Calculated properties

r2SCAN meta-GGA predicts that Sn7TiO16 [Immm, No. 71] has a thermal pressure coefficient along the a axis at 300 K of 2.1 MPa/K, a compressive thermal stress along b per unit temperature rise in a fixed cell at 300 K of 2.3 MPa/K and a c-axis thermal pressure coefficient at 300 K of 3.0 MPa/K.